DFT results

Task: estimate the r²SCAN+U result for LiNiTiO4 (space group C2/c).
Answer: mass per unit volume 4.19 g/cc and formation energy with respect to competing phases 44 meV/atom

Task: estimate the DFT-r2SCAN result for the (11-20) Al<sub>9</sub>Ni<sub>3</sub>Er surface (space group R32) (without spin polarization).
Answer: surface energy per unit area 1.66 J/m²

Task: estimate the DFT-r2SCAN result for InGeTe (space group R-3m).
Answer: enthalpy of formation -0.28 eV per atom

Q: What does DFT-r2SCAN give for α-gallium oxide (space group R-3c)?
A: The r2SCAN-BTE κ<sub>l</sub> ∥ a at 300 K is 14.13 W/(m K), the κ<sub>L</sub> along b at 300 K (r2SCAN, phonon BTE) is 14.13 W/(m K), the lattice thermal conductivity along [001] at 300 K obtained by solving the BTE with r2SCAN force constants is 16.86 W/(m K), the phonon mean free path at 50% cumulative lattice thermal conductivity at 300 K (BTE, r2SCAN) is 56.7 nm, the average LTC at 300 K excluding isotope scattering, from r2SCAN Boltzmann transport calculations is 15.16 W/(m K) and the fractional four-phonon contribution to the inverse lifetime of heat-carrying phonons at 300 K from Boltzmann transport theory at the r2SCAN level is 5.0 %.
In experiments on Ga2O3 (β, C2/m), the thermal conductivity is 21 W/(m K) and the thermal conductivity is 20 W/(m K).

Q: What does DD-r²SCANH with spin-orbit coupling give for Zn<sub>4</sub>Se<sub>3</sub>S (space group R3m)?
A: The calculated energy gap is 2.83 eV.

Q: What does DD-r²SCANH with spin-orbit coupling give for MgZnO2 (space group Pmc21)?
A: The calculated energy gap is 5.33 eV.
Measurements on Mg0.5Zn0.5O (alloy) find a band gap of 4.5 eV (film).

Task: estimate the DFT-PBEsol result for Pt<sub>6</sub>TaHf (space group P6<sub>3</sub>/mmc) (wavelength: 555, thickness: 200).
Answer: smallest principal value of ħω_p 2.05 eV, ratio of the two largest principal plasma energies (smaller/larger) 1, reflectivity R(λ = 555 nm) 52 %, plasmonic quality factor −ε<sub>1</sub>/ε<sub>2</sub> at 555 nm 0.00, L* 77.5 and colour coordinate a* 1

Q: What does Boltzmann equation in PET-OMat, on a structure that the potential relaxed and DFT didn't give for Fe<sub>4</sub>P<sub>3</sub>O<sub>12</sub> (space group Cc) (temperature: 300)?
A: The average phonon broadening relative to mode frequency at 300 K from the BTE with a machine-learning force field is 2.35 %, the ratio of coherences' conductivity κ<sub>C</sub> to total lattice thermal conductivity at 300 K (Boltzmann equation, machine-learned force field) is 22.15 %, the proportion of heat-carrying phonon scattering due to 4-phonon interactions at 300 K (Peierls-Boltzmann equation, machine-learning force field) is 7.1 % and the MFP below which phonons contribute 50% of κ<sub>lat</sub> at 300 K (ML potential, BTE) is 15.6 nm.

Q: What does r²SCAN+U give for CuNi2TeO6 (space group P1)?
A: The mass per unit volume is 6.37 g/cc and the formation energy with respect to competing phases is 31 meV/atom.

Task: estimate the DFT-HSE06 result for NiLaCl (space group P-3m1).
Answer: calculated energy gap 0.58 eV

Task: estimate the r²SCAN+rVV10 result for AsS2 (space group P21).
Answer: enthalpy of formation -0.12 eV per atom

Q: What does r²SCAN+rVV10 give for monoclinic rubidium molybdate?
A: The B<sub>0</sub> is 30 GPa.

Q: What does BSE on r²SCAN give for potassium fluoroselenite (space group P2<sub>1</sub>/m)?
A: The oxygen K-edge XANES linear dichroic signal is 4.66 Mb and the Bethe-Salpeter exciton binding energy E<sub>b</sub> of the first O 1s absorption peak is 3.6 eV.

Task: estimate the r²SCAN+U result for NiKSbO<sub>4</sub> (space group C2).
Answer: mass per unit volume 4.58 g/cc and formation energy with respect to competing phases 5 meV/atom

Q: What does AMSET without the carriers' screening of phonons (r²SCAN's bands fitted to HSE06's, with spin-orbit coupling) give for PtZnNa<sub>2</sub>O<sub>4</sub> (space group P2/c) (temperature: 600, bands: hse06, carriers: holes, doping: 19)?
A: The μ<sub>p</sub> at 600 K from AMSET is 0.0 cm²/(V s), the μ<sub>h</sub> (AMSET, 600 K, second-best axis) is 0.0 cm²/(V s), the relative contribution of polar optical phonons to hole scattering in the pure crystal at 600 K is 99 %, the Fröhlich scattering rate for holes in the pristine material at 600 K is 672.9 per ps, the hole mobility at p = 10¹⁹ cm⁻³ and 600 K (AMSET) is 0.0 cm²/(V s) and the σ (p = 10¹⁹ cm⁻³, 600 K, AMSET) is 1 S/cm.

Q: What does r²SCAN+rVV10 give for the (110) indium sulfide surface (space group I4<sub>1</sub>md)?
A: The surface energy per unit area is 0.45 J/m².